triclinic Mo₂Si₄O₇(PO₄)₄ [P1̄, No. 2]; r²SCAN+U; mean Mo on-site force constant: 631 N/m; mean Si on-site force constant: 791 N/m; mean P on-site force constant: 1032 N/m; mean O on-site force constant: 397 N/m